{"compound": "NaLi₂YP₂", "space_group": "P3̄m1, #164", "method": "r²SCAN", "atomic volume [Å³ per atom]": 17.5}
{"compound": "orthorhombic ZnSiN2", "space_group": "Pna21", "system": "+0.5% biaxial strain in the (001) plane", "method": "PBEsol", "remark": "without LO-TO splitting", "highest Γ-point phonon frequency [cm-1]": 916}
{"compound": "Ta3Ti3N4", "space_group": "P4mm", "system": "on the lattice of Ta3W3N4", "method": "r2SCAN+SOC", "mean density of states in a window of roughly ±0.2 eV centred on E_F [states/eV per atom]": 0.447}
{"compound": "Sr₃VO₄", "space_group": "P2/c, #13", "method": "PBEsol+U", "largest atomic spin magnetic moment [μB]": 2.753}
{"compound": "LiNaGeF₆", "space_group": "P312, #149", "method": "PBEsol", "static ε_r": 5.2}
{"compound": "CaPb₂Te₃", "space_group": "Immm, #71", "method": "r²SCAN", "atomic volume [Å³ per atom]": 34.3}
{"compound": "Ga2Al3P4As", "space_group": "Imm2", "system": "+1.2% biaxial strain in the (010) plane", "method": "GFN1-xTB (tight binding)", "strain energy per atom [meV atom⁻¹]": 2.585, "half-trace of the in-plane stress tensor (compression negative) [GPa]": 1.551}
{"compound": "VCo", "space_group": "Pm3̄m, #221", "method": "HISS", "mean density of states in a window of roughly ±0.2 eV centred on E_F [states/eV per atom]": 0.156, "spin polarisation in the vicinity of the Fermi level [%]": 30.09, "largest atomic spin magnetic moment [μB]": 1.794}
{"compound": "TiMoC", "space_group": "Pmn2₁, #31", "method": "BEEF-vdW", "atomic volume [Å³ per atom]": 12.6}
{"compound": "tetragonal tungsten(VI) oxide", "space_group": "P4/ncc, #130", "method": "HSE06", "calculated energy band gap [eV]": 2.03, "experiment": "WO3 (P21/c): band gap = 2.7 eV (n-type)"}
{"compound": "ruthenium monosilicide", "space_group": "Pnma, #62", "system": "cell parameters taken from NiSi", "method": "r²SCAN", "lowest q = 0 optical phonon frequency ν_opt (minus sign if imaginary) [cm-1]": 148.8}
{"compound": "PbSc₂RuO₆", "space_group": "R3, #146", "system": "ε_biax = +2% in the (0001) plane", "method": "PBEsol+SOC", "magnetization M [μ_B/atom]": 0.20}